DFT results

DFT-PBEsol run on LiCa2NSe in P4/mmm, tetragonal, neutral N-site vacancy, calculated in a cell of 40 atoms finished: average displacement of first-nearest-neighbor atoms away from the defect site = 0.130 Å, displacement d_max of the most displaced host atom = 0.130 Å
r2SCAN+SOC run on Mg6PtAg2 in P-3m1, trigonal, (10-10)-oriented surface, 4.1 Å thick film (remark: doubtful) finished: DOS within ~0.2 eV of E_F = 0.363 states/eV per atom
PET-MAD-S 1.6 (machine-learned potential) run on PbCdSn2Se4 in C2/m, monoclinic finished: volume = 26.9 Å³/atom
DFT-r2SCAN run on CaMg2Pt9 in R-3m, rhombohedral finished: a-axis lattice constant = 5.288 Å, unit-cell parameter c = 26.16 Å
optPBE-vdW run on Ti4W4Co4Ni3Pt in Immm, orthorhombic finished: formation energy = -0.16 eV per atom
DFT-PBEsol run on Ir6Al2B, (111) film, thickness t ≈ 9 Å (ordered-cell indices) finished: E_vac − E_F = 5.48 eV
r2SCAN+D3(BJ) run on O3-cobalt(IV) oxide, sheet, 2 ML finished: theoretical bandgap = 0.00 eV
vdW-DF-C09 run on LaCuO3 in Pbcm, orthorhombic, (100)-oriented surface, 8.0 Å thick film finished: CBM depth below vacuum = 4.37 eV
DFT-PBEsol run on Ni5Al in P-62m, hexagonal, (10-10)-oriented surface, 11.2 Å thick film finished: DOS within ~0.2 eV of E_F = 1.491 states/eV per atom, spin polarization ratio near the Fermi energy = -52.53 %, largest atomic spin magnetic moment = 0.353 μ_B
DFT-HSE06 run on MnNiN2 in I-42d, Zn substituting for Ni, 1 in 8 finished: DOS within ~0.4 eV of E_F = 0.478 states/eV per atom
DFT-PBEsol run on Cd3Hg3S5Te in P3m1, neutral Hg vacancy (site 3 of 3), 36-atom cell finished: theoretical gap between the highest occupied and lowest unoccupied levels = 0.000 eV
DFT-r2SCAN run on Sr2Pd3AuGa4 in P-4m2, tetragonal, neutral Ga-site vacancy (site 3 of 3), 30-site supercell, all Δμ = 0 relative to the elemental phases finished: formation energy E_f = 1.34 eV